Calculated properties

4H-SiC [P6_3mc], H in an interstitial position neighboring N in an interstitial position, 4H polytype, charge 0, Cs symmetry, local vibrational mode: the 3rd highest of 8, mainly a stretch of C-N; RPBE at r2SCAN's lattice; ν_harm 1273 cm^-1
clean Si(001)-2×1, band of the umbrella of GeH3 bonded to Si (one mode per cell) at the reacting site after the step GeH4(g) → GeH3* + H* (at the two atoms of one dimer (bare Si and bare Si)), 2.4 nm² cell; rev-vdW-DF2 (remark: the product may have lower forms); ν̃_harm 753 cm^-1
monoclinic HfO2 [P21/c], C on O's site next to C on O's site, charge +1, at a 3-fold site of O, C1 symmetry, local vibrational mode: the only one, mainly a stretch of C-C; HSE06 at r2SCAN's lattice (remark: its lab check passed, but had no case like this); ν_harm 1675 cm^-1
gaseous AlFBr⁺, singlet, cation of: bromofluoroaluminium; ωB97X-D3(BJ); harmonic frequency ω_1 (of 4 modes, lowest first) 159 cm^-1; harmonic frequency ω_2 (of 4 modes, lowest first) 160 cm^-1; harmonic frequency ω_3 (of 4 modes, lowest first) 422 cm^-1; harmonic frequency ω_4 (of 4 modes, lowest first) 1023 cm^-1